First-principles data

We ran r2SCAN on cubic Ni₂InAl in #225 and found that its net moment is 0.00 μB/atom.
We ran PBEsol on RhAlSb in F-43m and found that its net moment is 0.00 μB/atom.
When triclinic Sr₄Ca₂Pb₂Mg₃NiW₄O₂₄ in #2 is calculated with r2SCAN (remark: the magnetic order is undecided), the net moment is 0.05 μB/atom.
When Ta49Si23 in P422 is calculated with r2SCAN, the net moment is 0.00 μB/atom.
We ran r2SCAN+rVV10 on monoclinic SnTeO₄F₂ in #14 and found that its net moment is 0.00 μB/atom.
We ran r2SCAN on Li16Zn8Ge8O31(O2) in P1 and found that its net moment is 0.00 μB/atom.
When tetragonal Ni₂Pd₃Pt₅ in #123 is calculated with r2SCAN, the net moment is 0.50 μB/atom.
When Fe7O9F3 in R3 is calculated with r2SCAN+U, the net moment is 0.26 μB/atom.